{"formula": "Ga2SeS", "sg": "P3m1", "case": "atomically thin sheet, layer count 1", "xc": "PBE+D3", "remark": "doubtful", "electron affinity χ [eV]": 4.08}
{"formula": "InAl2BP4", "sg": "P3m1", "case": "(11-20)-oriented surface, d_slab = 9.4 Å", "xc": "MS2", "electron affinity χ [eV]": 3.87}
{"formula": "CuInTe2 (copper indium telluride)", "sg": "I-42d", "case": "(110)-oriented surface, d_slab = 8.7 Å", "xc": "DFT-PBEsol", "electron affinity χ [eV]": 3.94}
{"formula": "Pb2TeS", "sg": "P4/mmm", "case": "(110)-oriented surface, d_slab = 6.3 Å", "xc": "HSE06@PBE", "electron affinity χ [eV]": 3.44}